Calculated properties

1. Au1 Mg1 Sc2 [P4/mmm]: hybrid DFT (HSE06) ΔEf -0.49 eV atom⁻¹
2. Fe1 Mg2 O6 Ta1 [R3]: DFT-PBEsol (remark: not the ground state) ΔEf -2.44 eV atom⁻¹
3. SrIrGe3 [I4mm]: hybrid DFT (HSE06) (remark: doubtful: it includes the strain energy of another functional's geometry) ΔEf -0.58 eV atom⁻¹
4. Bi4 Ge1 Se8 Sn1 [Cm]: HSE06+D3(BJ) (remark: doubtful: it includes the strain energy of another functional's geometry) ΔEf -0.37 eV atom⁻¹
5. C1 Ge2 Mo2 Y2 [C2/m]: DFT-PBEsol ΔEf -0.62 eV atom⁻¹
6. Fe4 Hf1 Ta1 [F-43m]: MS-PBEl (remark: doubtful: it includes the strain energy of another functional's geometry) ΔEf -0.22 eV atom⁻¹
7. Bi1 O6 Pb2 Ru1 [P2_1/c]: DFT-PBEsol (remark: not the ground state) ΔEf -1.08 eV atom⁻¹
8. Nb4 Pd1 Ta5 [P4/mmm]: hybrid DFT (HSE06) (remark: doubtful: it includes the strain energy of another functional's geometry) ΔEf -0.08 eV atom⁻¹
9. PdGeSe3 [C2/m]: rev-vdW-DF2 ΔEf -0.27 eV atom⁻¹
10. Cu1 Pt4 [I4/m]: r2SCAN+rVV10 ΔEf -0.08 eV atom⁻¹
11. C2 Si1 Ti6 [P-6]: revTPSS (remark: doubtful: it includes the strain energy of another functional's geometry) ΔEf -0.63 eV atom⁻¹
12. In2AlGa3As4Sb2 [P1]: DFT (r2SCAN) ΔEf -0.37 eV atom⁻¹
13. MoPd3Se8 [R-3]: DFT (r2SCAN) (remark: doubtful: a missing or small moment may come from starting with too little spin, or none) ΔEf -0.31 eV atom⁻¹
14. Bi1 Te2 [C2/m]: rVV10 ΔEf -0.12 eV atom⁻¹
15. Co1 Cu10 Ru1 [Cm]: DFT (LDA) (remark: doubtful: it includes the strain energy of another functional's geometry) ΔEf 0.15 eV atom⁻¹
16. Cu3 O6 Sr2 Y1 [P4/mmm]: DFT-PBEsol ΔEf -1.97 eV atom⁻¹
17. Li1 Se2 Zr1 [P-3m1]: DFT-PBEsol ΔEf -1.41 eV atom⁻¹
18. Fe5 Ru1 Si3 Ti3 [Imm2]: RPA@r2SCAN ΔEf -0.62 eV atom⁻¹
19. Fe1 Pt2 W1 [I4/mmm]: DFT-PBEsol ΔEf -0.23 eV atom⁻¹
20. Cd2 Hg3 Se1 Te4 [C2]: DFT (LDA) (remark: doubtful: it includes the strain energy of another functional's geometry) ΔEf -0.24 eV atom⁻¹
21. Al2 Ba1 Si2 [I4/mmm]: DFT (r2SCAN) (remark: doubtful: it includes the strain energy of another functional's geometry) ΔEf -0.31 eV atom⁻¹
22. Pt3 S4 Se4 V1 [Pm], freestanding sheet, thickness 1 layer: vdW-DF (remark: doubtful: it includes the strain energy of another functional's geometry) ΔEf -0.33 eV atom⁻¹
23. In6 Sc5 Ti1 [Immm]: DFT (r2SCAN) ΔEf -0.53 eV atom⁻¹
24. Au2 Ga1 Sr1 [P6_3/mmc]: DFT-PBEsol ΔEf -0.57 eV atom⁻¹
25. Al3 Ni2 Ru3 Ti2 [C2/m]: r2SCAN+rVV10 ΔEf -0.75 eV atom⁻¹
26. ordered Ga0.2Al0.8N [Immm]: DFT-PBEsol ΔEf -1.11 eV atom⁻¹
27. CaCdC4N4S4 [C2]: PET-MAD-S 1.6 (machine-learned potential) ΔEf -0.27 eV atom⁻¹
28. Ag3 Cu1 S8 Sn2 Zn2 [P1]: DFT-PBEsol ΔEf -0.38 eV atom⁻¹
29. Pt2Cu [Cmcm]: rMS-RPBEl (remark: doubtful: it includes the strain energy of another functional's geometry) ΔEf -0.11 eV atom⁻¹
30. BaAg2InSe4 [I-42m]: DFT-PBEsol ΔEf -0.72 eV atom⁻¹
31. As2 Fe3 Ti2 [R3m]: vdW-DF2 ΔEf -0.34 eV atom⁻¹
32. IrCo3Ni2 [P3m1]: DFT (LDA) (remark: doubtful: it includes the strain energy of another functional's geometry) ΔEf 0.10 eV atom⁻¹